Within PBE+D3(BJ), Ga3AlTe2Se2 in Cm is found to have a harmonic average of the effective mass of holes over crystal directions of 0.210 m₀ and a mixing enthalpy with respect to R3m Al2TeSe and R3m Ga2TeSe of -5.851 meV atom⁻¹.
Within r2SCAN+rVV10, a sheet of In4Se3S in Pm (1 layer) (remark: doubtful) is found to have an E_vac − E_CBM of 4.24 eV.
S_P in Mo4BCP2 in P-3m1 (1 out of 8) was studied in PBE, where its energy of substitution equals 0.21 eV.
Vac_Ni^× in nickel(II) sulfide (NiS) in P-3m1 (supercell size: 36 atoms) was studied in PBE, where its avg. 1NN radial relaxation around the defect (+ outward, − inward) equals -0.045 angstrom and its maximum displacement of a host atom from its unrelaxed position equals 0.187 angstrom.